* Ga2SSe, V_Se⁰ defect in a sheet, calculated in a cell of 32 atoms: DFT-PBEsol height between the outermost atoms 4.948 Å, mean outward shift of the defect site's first shell of neighbours -0.276 Å, largest shift of a host atom 0.376 Å
* BiSbTe3, V_Te⁰ defect (next to 2 Bi and 1 Sb) in a sheet, calculated in a cell of 20 atoms: DFT-PBEsol height between the outermost atoms 7.381 Å, mean outward shift of the defect site's first shell of neighbours -0.076 Å, largest shift of a host atom 0.201 Å
* B6C3S2Se, S_B⁰ defect (3-fold site) in a sheet, calculated in a cell of 36 atoms: DFT-PBEsol height between the outermost atoms 3.404 Å, mean outward shift of the defect site's first shell of neighbours 0.105 Å, largest shift of a host atom 0.109 Å
* MoS2 (moly disulfide), V_S⁰ defect in a sheet, calculated in a cell of 36 atoms: DFT-PBE height between the outermost atoms 3.205 Å, mean outward shift of the defect site's first shell of neighbours -0.005 Å, largest shift of a host atom 0.080 Å
* BiSb3Se2Te4, neutral Se vacancy (next to 1 Bi and 5 Sb) in a sheet, 20-atom cell: DFT-PBE height between the outermost atoms 7.105 Å, mean outward shift of the defect site's first shell of neighbours -0.098 Å, largest shift of a host atom 0.297 Å
* MoNbS4, Bi_Mo defect in a sheet, -1% in-plane biaxial strain, 25% Bi doping: DFT-PBE height between the outermost atoms 3.309 Å, mean distance from the doped site to its 6 nearest neighbours 2.704 Å, change in area per atom 0.000 %
* TaS2, neutral S vacancy in a sheet, 36-atom cell: DFT (r2SCAN) height between the outermost atoms 3.350 Å, mean outward shift of the defect site's first shell of neighbours 0.457 Å, largest shift of a host atom 0.474 Å
* H6Na2O6Sn (R-3), two-dimensional structure, 2-layer-thick film: PBE+D3(BJ) height between the outermost atoms 8.364 Å, mean spacing of the layers 4.560 Å
* Cl4H2Mg3, (100) thin film, around 7 Å in thickness, indices relative to the ordered structure's axes, outermost Cl exchanged for I: DFT-PBEsol height between the outermost atoms 8.540 Å, distance from a replaced site to the nearest atom of the rest of the film 2.670 Å
* BiSbSe2Te, Bi_Te⁰ defect (next to 4 Bi and 2 Sb) in a sheet, calculated in a cell of 20 atoms: DFT (LDA) height between the outermost atoms 7.210 Å, mean outward shift of the defect site's first shell of neighbours -0.006 Å, largest shift of a host atom 0.119 Å
* GaInTe2, V_In⁰ defect (site 2 of 2) in a sheet, calculated in a cell of 36 atoms: DFT-PBE height between the outermost atoms 5.383 Å, mean outward shift of the defect site's first shell of neighbours 0.121 Å, largest shift of a host atom 0.869 Å
* GeTe, Sb substituting for Ge in a sheet, 5.56% Sb: DFT-PBE height between the outermost atoms 3.109 Å, mean distance from the doped site to its 3 nearest neighbours 3.008 Å, change in area per atom 1.224 %